Computed values

An ordered monolayer of the thiol C12H10S (R-SH → RS* + H*, R = biphenyl-4-yl, H* on a surface anion) on clean rutile TiO2(110) slab was studied in rev-vdW-DF2 (remark: not checked against measurements; sensitive to the slab's thickness; a small difference, which magnifies errors; at one density or more, not every molecule is bonded to the surface; at one density or more, protons moved, so the layer isn't quite the equation's product), where its reaction energy per additional molecule as coverage goes from 3.49 to 5.23 nm⁻² (negative if favourable) equals -0.5 eV.